Simulation summary

[r2SCAN] orthorhombic ordered Hg0.25Zn0.75O (space group Pmn2_1): occupation n_5d per Hg atom = 9.9, VBM-referenced center of mass of the occupied Hg 5d partial DOS = -5.44 eV, occupation n_3d per Zn atom = 9.9, VBM-referenced center of mass of the occupied Zn 3d partial DOS = -4.62 eV, occupation n_2p per O atom = 5.3, VBM-referenced center of mass of the occupied O 2p partial DOS = -3.00 eV
[r2SCAN] orthorhombic Pd3Ge (space group Pnma): resistivity × MFP, worst axis = 40.5 ×10⁻¹⁶ Ω m²